First-principles data

According to GGA-PBE, I substituting for Te (next to 2 Ga) in AlGaS2Te in Imm2 (1 in 6) has a total magnetization of the cell of 0.930 μ_B and a largest on-site spin moment of 0.180 μ_B. According to LDA, BiNbCl in P3m1, no. 156 has an atomic volume of 22 Å^3/atom. At the LDA level, a Bi-for-Se substitution (BiSe) (site 2 of 3) in WNbSSe3 in P3m1, no. 156 (16.7% Bi substitution) (remark: doubtful) shows a near-Fermi-level density of states (DOS, window half-width ≈ 0.4 eV) of 0.527 states/eV per atom. According to PET-OMat-S (machine-learned potential), a sheet of MoReS4 in Cm (1 layer) (remark: doubtful: it includes the strain energy of another functional's geometry) has a heat of formation of -0.6 eV atom⁻¹. At the LDA (VWN) level, WMo2GeSi5 in Cm, no. 8 shows a near-Fermi-level density of states (DOS, window half-width ≈ 0.4 eV) of 0.149 states/eV per atom. At the GGA-PBE level, NiCoAs2(001) in Pnnm, no. 58 (3.6 Å thick film) shows a WF of 4.8 eV. At the r²SCAN level, the (001) surface of HfGeO4 in I41/a (10.6 Å film) shows a computed band gap of 4.1 eV. At the GGA-PBE level, a neutral N vacancy (VN) (next to 2 Ge and 1 Hf) in HfGe5N8 in I-4, no. 82 (28-atom supercell) (remark: doubtful: the moment doesn't fit the electron count, so bands are partly filled on this k-mesh) shows a total magnetization of the cell of 0.855 μ_B and a largest on-site spin moment of 0.178 μ_B. At the GGA-PBEsol level, marcasite-type CrSb2(010) (6.8 Å thick film) shows a mean NN distance of 2.717 Å, a slab thickness between the outermost nuclei of 5.976 Å and a shortest nearest-neighbor distance of 2.693 Å. According to LDA, the (001) surface of WMo in Imma (9.0 Å film) (remark: doubtful: it includes the strain energy of another functional's geometry) has a specific surface energy of 3.5 J/m². According to LDA, a neutral Ge vacancy (VGe) (next to 2 Pd, 4 Pt and 2 Si) in PdPtGeSi in Pm, no. 6 (relative to the pure elements, supercell of 32 atoms) has an energy of formation of 1.2 eV. At the MACE-MPA-0+D3(BJ) (machine-learned potential) level, a Te-for-Se substitution (TeSe) in Cd3S2Se in C2, no. 5 (site fraction 1/4) shows a substitution energy of 0.6 eV. At the LDA level, the (11-20) surface of CuPt-ordered Ga2PAs in R3m (7.8 Å film) shows an ionisation energy of 5.3 eV. According to GGA-PBE, neutral antisite Te on the Bi sublattice (TeBi) (site 1 of 3) in a sheet of Bi3SbTe6 (20-atom supercell) (remark: doubtful) has a WF of 4.6 eV. At the r²SCAN level, monoclinic HfO2(001) in P2_1/c, no. 14 (5.2 Å thick film) shows an ionisation energy of 7.4 eV. According to HSE, AlScYN3 in P3m1, no. 156 has a computed band gap of 1.3 eV.